First-principles data

Task: estimate the r2SCAN result for vacancy-compensated La-doped Hf$_{0.5}$Zr$_{0.5}$O$_{2}$ (monoclinic, P21/c) with 6.25% La on cation sites and 1.56% vacancies on O sites (relaxed lattice parameters and positions (zero stress), one Hf$_{15}$Zr$_{15}$La$_{2}$O$_{63}$ SQS, no configurational averaging) (remark: not checked against measurements).
Answer: shortest cell edge in the pseudocubic setting 5.155 Å, middle pseudocubic lattice parameter 5.248 Å and longest pseudocubic lattice parameter 5.324 Å

Task: estimate the HSE06 + Boltzmann transport with a constant relaxation time result for Ni$_{3}$Si (nickel silicide) (Pm-3m) (cell and coordinates from the r²SCAN meta-GGA) (remark: the same calculation in r2SCAN missed its lab check on Hall coefficients for a constant mean free path; the mean Hall coefficient's sign depends on the scattering that is assumed).
Answer: ordinary low-field Hall coefficient R$_{H}$ at 295 K (negative for electrons) -15.0 ×10⁻¹⁰ m³/C

Task: estimate the rev-vdW-DF2 result for the band of the torsion of OH bonded to Hf (mixed with the motion of the slab's own bonds; one mode per cell) at the reacting site before the step O-H* + WF6 → O-WF5* + HF on hydroxylated (-111) surface of monoclinic HfO$_{2}$ with 2.3 terminal OH/nm² and 2.3 bridging OH/nm² (cell covering 1.3 square nanometres) (remark: such values missed their lab check in r2SCAN+rVV10; less sure, as it couples to atoms that were held).
Answer: harmonic vibrational wavenumber ν̃ 544 cm-1

Q: What does HSE06 on r²SCAN+rVV10 geometries give for rock salt-type GaN:Sb (8.33% of cations) (relaxed lattice parameters and positions (zero stress), one Ga$_{44}$Sb$_{4}$N$_{48}$ SQS, no configurational averaging) (remark: the same calculation in r2SCAN+rVV10 missed its lab check; a structure has almost no gap, so the k-mesh may be too coarse)?
A: The relative energy with respect to the wurtzite phase is 877.6 meV per formula unit.

Q: What does HSE06-D3(BJ)//r²SCAN+rVV10 give for the reaction SiHCl3(g) → SiHCl2* + Cl* (dissociative adsorption) at the two atoms of one dimer (bare Ge and bare Ge) on otherwise H-covered Ge0.875Sn0.125(001)-2×1, strained to the lattice of Ge (−1.9%) (2.56 nm² cell) (remark: r2SCAN+rVV10 missed its lab check on barriers; a barrierless path may exist; one random arrangement of the alloy)?
A: The activation barrier relative to the adsorbed state is 0.43 eV, the E$_{TS}$ relative to separated reactants is -0.11 eV, the E$_{a}$,rev is 1.64 eV and the overall kinetic barrier (largest cumulative energy climb between any state and a later one) is 0.43 eV.

Q: What does rev-vdW-DF2 give for the band of the symmetric Ge-H stretch of GeH3 bonded to Si (one mode per cell) at the reacting site after the step GeH4(g) → GeH3* + H* (at the two atoms of one dimer (bare Si and bare Si)) on clean Si0.5Ge0.5(001)-2×1 (cell covering 2.5 square nanometres) (remark: the product may have lower forms)?
A: The mean bond distance of the stretching bonds is 1.545 Å.

Q: What does HISS + one-dimensional multiphonon theory with HSE06 coupling give for Se on Si's site next to a vacancy of Si in diamond cubic Si (Fd-3m) (net spin 1 μB at charge +1 and 2 μB at charge 0) (remark: the spin is unsure; the carrier changes its orbital on the way; from an extrapolated curve; such values missed their lab check badly, and real capture can be far faster)?
A: The direct MPE hole capture cross section at room temperature (initial charge 0) is 4.8e-18 cm².

Q: What does RPBE//r²SCAN+rVV10 give for the reaction HCl(g) → Cl(surface) + 1/2 H2(g) on Cl-covered RuAl(110) at a coverage of 1.0 Cl atoms/nm², starting from the clean surface (simulation cell with a 1.00 nm² cross-section parallel to the surface) (remark: r2SCAN+rVV10 missed its lab check; r2SCAN+rVV10's magnetism here may be an artefact)?
A: The average reaction energy from zero to this coverage is -0.91 eV.

Task: estimate the PBE0-D3(BJ) on r²SCAN+rVV10 geometries result for the reaction Si-O + HCl → Si-Cl + H-O of one molecule with one Si-O bond in porous organosilicate glass (SiCOH) with two methyl groups to three Si (modelled as Si27C18O45H54) (at one 1.63 Å bond picked for a low product, with the attacked Si bonded to 3 O and 1 C, and the leaving O to 2 Si at an angle of 151° to the bond) (remark: the same calculation in r2SCAN+rVV10 missed its lab check on reaction energies; the glass is a bond-switching model).
Answer: energy change on reaction, starting from the free gas and the gas-free glass (negative when favoured) -0.25 eV

Q: What does B2GP-PLYP-D3(BJ)//ωB97X-D3(BJ) give for the gas-phase dissociative electron attachment e⁻ + i-C3F7CN → (CF3)2CCN + F⁻ (parent molecule: heptafluoroisobutyronitrile) (remark: not checked against measurements)?
A: The 0 K thermochemical limit for the reaction is 0.75 eV.

Q: What does r²SCAN+rVV10 give for a surface Ni atom (bonded to 6 Al and 4 Ni, and to Cl of the adsorbate; 0.2 Å below the adsorbate-free surface's top heavy atom; one of 3 alike) beside reacted WCl6 (split into Cl4W (on Al and Ni) and 2 × Cl (on Al and Ni)) on bare NiAl (110) substrate (1.08 nm⁻² coverage) (remark: other products may be lower)?
A: The shortest Ni–Al bond length is 2.38 Å, the maximum Ni–Al bond length is 2.64 Å, the length of the shortest nickel–nickel bond is 2.77 Å, the largest bonded Ni–Ni distance is 2.88 Å and the substrate–adsorbate bond distance d(Ni–Cl) is 2.37 Å.

Q: What does r²SCAN-D4//ωB97X-D3(BJ) give for the gas-phase dissociative ionization e⁻ + SiMe3(iPr) → SiMe3⁺ + iPr + 2 e⁻ (remark: not checked against measurements)?
A: The 0 K thermochemical limit for the reaction is 9.52 eV.

Task: estimate the r²SCAN+rVV10 result for a slab model of the orthorhombic Pca21 Hf$_{0.5}$Zr$_{0.5}$O$_{2}$ (111) surface (free-standing, 5 cation layers) (c-axis polarization, alternating hafnium and zirconium planes, HCl uptake of 1 per 45 Å² per side) (remark: not checked against measurements).
Answer: Δd_1,2/d$_{bulk}$ (cation layers counted from the positive-polarization face) -1.4 %, Δd_2,3/d$_{bulk}$ (cation layers counted from the positive-polarization face) 0.9 %, Δd_3,4/d$_{bulk}$ (cation layers counted from the positive-polarization face) 0.9 % and Δd_4,5/d$_{bulk}$ (cation layers counted from the positive-polarization face) 0.3 %

Q: What does r2SCAN give for N on O's site in amorphous InGaZnO4 (at an O site originally bonded to Ga at 1.81 Å, Zn at 2.00 Å, In at 2.10 Å, Fermi level at the conduction band minimum, against ½N2 and ½O2) (remark: a learned potential made the glass; not checked against measurements, and a related check on crystals missed; a single hole may be bound too weakly; one site in one model)?
A: The formation energy in charge state 0 is 4.74 eV.

Q: What does transition-state theory on r²SCAN-D4//PBE0-D3(BJ) give for the gas-phase reaction SiMe2(NMe2)2 + H2O → SiMe2(NMe2)(OH) + HNMe2 (remark: not checked against measurements; the barrier from the reactants' complex may be much higher)?
A: The log10 of the pseudo-first-order rate constant in s⁻¹ at 100 Pa of co-reactant and 200 °C is -6.8, the log10 of the pseudo-first-order rate constant in s⁻¹ at 100 Pa of co-reactant and 300 °C is -5.2 and the log10 of the pseudo-first-order rate constant in s⁻¹ at 100 Pa of co-reactant and 400 °C is -4.1.

Task: estimate the HSE06 result for the C–P complex (CSi–PSi) in beta-Si$_{3}$N$_{4}$ (P6$_{3}$/m) (charge 0, spin 1/2, about C1 symmetry, nucleus: N with 1 P at 1.54 Å and 1 Si at 1.66 Å, 2.51 Å from the atom with the most spin).
Answer: isotropic ¹⁴N hfcc 14.8 MHz, b(¹⁴N) in A∥ = a + 2b 1.14 MHz, e²Qq/h (¹⁴N) 2.14 MHz, quadrupolar asymmetry parameter η$_{Q}$ 0.25, atomic spin population (Voronoi partitioning) 0.027 electrons and atomic s spin population ρ$_{s}$ (PAW sphere) 0.005 electrons

Q: What does ωB97M-V/SMD//B3LYP-D4 give for the third transition state in the aqueous cleavage of the Si-O bond of Si(CH3)2(OH)-OSi(OH)3 (a cluster model of a low-k organosilicate) by water (3 further explicit waters, in pure water, associative path; at this point: Si-O breaks and 3 H transfers)?
A: The Si–O(leaving group) Wiberg bond index is 0.44, the central Si atomic charge (IAO) is 1.67 e and the net atomic charge of the leaving O from IAO population analysis is -1.03 e.

Q: What does B2GP-PLYP-D3(BJ)//ωB97X-D3(BJ) give for gaseous V(NH2)3 (name: triamidovanadium) (remark: not checked against measurements; spin-contaminated)?
A: The vertical ionization energy is 7.52 eV.

Task: estimate the ωB97X-D3(BJ) result for gaseous BBr3(thf)⁻ (doublet, in loosely held pieces, anion of: tribromo(tetrahydrofuran)boron).
Answer: shortest d(B–Br) 2.001 Å and distance between the boron and oxygen atoms 4.414 Å

Q: What does r²SCAN + Boltzmann transport give for ZrNi$_{2}$Al$_{5}$ intermetallic (I4/mmm) (remark: this method missed its lab check)?
A: The electron-phonon resistivity at 373 K along [100] is 14.4 micro-ohm cm, the phonon-limited electrical resistivity along c at 373 K is 32.9 micro-ohm cm and the phonon-limited electrical resistivity at 373 K, averaged over directions is 17.7 micro-ohm cm.

Q: What does HSE06 on r²SCAN geometries give for an O atom (bonded to 4 Zn; 3.93 Å from the defect) at an O vacancy holding two H (charge +2; as one H on metal and a hydroxyl; the missing O was bonded to 2 Ga and 1 Zn; nearest metals Ga at 1.8 Å, Ga at 1.9 Å, Zn at 2.3 Å, Zn at 2.7 Å and Zn at 3.6 Å) in non-crystalline Ga-Zn oxide of metal composition Ga:Zn = 1:2 (remark: such values missed their lab check; a learned potential made the glass)?
A: The ¹⁷O quadrupolar coupling constant C_Q is -1.70 MHz.

Task: estimate the transition-state theory on HSE06-D3(BJ)//r²SCAN+rVV10 result for the reaction O-H* + Ru(acac)2(CO)2 → O-Ru(acac)(CO)2* + Hacac (Ru(acac)2(CO)2 = bis(acetylacetonato)dicarbonylruthenium) at a full inhibitor layer of (dimethylamino)trimethylsilane (bound by SiMe3(NMe2) + H* → SiC3H9* + C2H7N; 0.7 per nm²) on methylated a-SiO$_{2}$ (SiOCH model) with 2.8 Si-CH$_{3}$ and 1.4 OH per nm² (surface cell area 1.45 nm², p = 10 Pa) (remark: not checked against measurements; from a constrained structure, not a true saddle; one patch of a glass that a learned potential made; the slab may have a lower form; the top may be a constrained point on the way into the layer; with estimated vibrations).
Answer: Arrhenius parameter E$_{a}$ for the rate constant from the adsorbed state at 250 °C 2.24 eV, log10 of the forward rate constant from the adsorbed state (s⁻¹) at 250 °C -9.9, decadic logarithm of the reverse reaction rate constant, k in s⁻¹, at 250 °C 3.8 and decadic logarithm of the reaction probability per incident molecule at 250 °C -19.2

Task: estimate the r2SCAN result for the (001) surface of MgF2 (P42/mnm) (rutile-type structure, 18.2 Å slab, relaxed in the 1×1 cell, cut between atomic planes 1.52 Å apart, with Mg and F outermost on both sides, for the outermost F atom).
Answer: out-of-plane displacement Δz from the bulk site (positive outward) 0.03 Å, in-plane displacement from the bulk position 0.12 Å, Bader effective charge Q -0.86 e and shortest fluorine-magnesium distance 1.869 Å

Task: estimate the harmonic transition-state theory on rev-vdW-DF2 result for the bond scission of adsorbed CH$_{4}$ that gives CH$_{3}$* and H* on molybdenum (111) (remark: this method missed its lab check on barriers).
Answer: log10 of the rate constant of the forward reaction in s⁻¹ at 200 °C 6.2, log10 of the rate constant of the forward reaction in s⁻¹ at 300 °C 7.1, log10 of the rate constant of the forward reaction in s⁻¹ at 400 °C 7.8, log10 of the site-normalized backward rate constant in s⁻¹ at unit coverages, 300 °C 5.0 and log10 of the reactive sticking coefficient at 300 °C -4.4

Q: What does ωB97X-D3(BJ) give for gaseous W(NH2)2⁻ (quartet, anion of: diamidotungsten)?
A: The ZPE is 1.310 eV, the lowest harmonic vibrational wavenumber is 31 cm-1 and the highest harmonic frequency is 3593 cm-1.

Task: estimate the RPBE//r²SCAN+rVV10 result for the reaction aniline → C6H6N* + H* (by C-H scission, on the surface's metal atoms) on bare tetragonal W2N(001), of the β-Mo2N type (cell footprint 1.46 nm²) (remark: not checked against measurements; its electronic state is in doubt; the slab has a lower form).
Answer: reaction energy before product desorption, relative to the separated reactants, with the surface annealed -1.36 eV

Task: estimate the ωB97M-V//ωB97X-D3(BJ) result for the gas-phase oxygen transfer MoO2F2 + CO → MoOF2 + CO2.
Answer: Eckart tunneling coefficient of the highest-lying TS along the singlet reaction path at 100 °C 1.2, Eckart tunneling coefficient of the highest-lying TS along the singlet reaction path at 200 °C 1.1, Eckart tunneling coefficient of the highest-lying TS along the singlet reaction path at 300 °C 1.1 and Eckart tunneling coefficient of the highest-lying TS along the singlet reaction path at 400 °C 1.1

Q: What does r²SCAN+rVV10//rev-vdW-DF2 give for Al(CH$_{3}$CH(CH$_{3}$)O)* → Al* + CH$_{3}$CH(CH$_{3}$)O* on Al-terminated Al$_{3}$Ti(110) (remark: this method puts whole depositions too far uphill)?
A: The reaction energy at infinite separation of the adsorbed species is -0.05 eV.

Task: estimate the harmonic transition-state theory on optB88-vdW//rev-vdW-DF2 result for the reaction Rh(PF3)4* → Rh(PF3)3* + PF3* on Si-terminated MnP-type RhSi(011) (axes b < a < c) (remark: the same calculation in rev-vdW-DF2 missed its lab check on barriers; no saddle, as the path falls straight to the products).
Answer: log10 of the rate constant of the forward reaction in s⁻¹ at 200 °C 11.7, log10 of the rate constant of the forward reaction in s⁻¹ at 300 °C 11.9, log10 of the rate constant of the forward reaction in s⁻¹ at 400 °C 12.0 and log10 of the site-normalized backward rate constant in s⁻¹ at unit coverages, 300 °C -3.9

Task: estimate the RPBE//rev-vdW-DF2 result for COOH on the Si-terminated (110) surface of Mo$_{3}$Si (remark: the same calculation in rev-vdW-DF2 missed its lab check).
Answer: formation energy w.r.t. H$_{2}$O(g) + CH$_{4}$(g) + H$_{2}$(g) 2.16 eV

Task: estimate the HSE06 + Boltzmann transport with a constant mean free path result for trigonal BaSi$_{2}$ (P-3m1) (cell and coordinates from the r²SCAN meta-GGA) (remark: not checked against measurements).
Answer: relative resistivity change in a transverse magnetic field (orbital effect, averaged over three axes, B times mean free path of 100 T nm) 1.1 %, relative resistivity change in a transverse magnetic field (orbital effect, averaged over three axes, B times mean free path of 1000 T nm) 45 %, longitudinal orbital MR ratio [ρ(B) − ρ(0)]/ρ(0) at Bℓ = 100 T nm, three-axis mean 0.67 % and longitudinal orbital MR ratio [ρ(B) − ρ(0)]/ρ(0) at Bℓ = 1000 T nm, three-axis mean 22 %

Q: What does rev-vdW-DF2//r²SCAN+rVV10 give for the reaction Ru(EtCp)(NC4H4) → C11H12NRu* + H* (by C-H scission; Ru(EtCp)(NC4H4) = (ethylcyclopentadienyl)(pyrrolyl)ruthenium) at a full inhibitor layer of bis(dimethylamino)dimethylsilane (bound by SiMe2(NMe2)2 → SiC6H17N2* + ½ H2; 1.9 per nm²) on Ru (0001), bare (cell footprint 1.57 nm²) (remark: not checked against measurements)?
A: The reaction energy to the adsorbed products, relative to the separated reactants is 0.37 eV.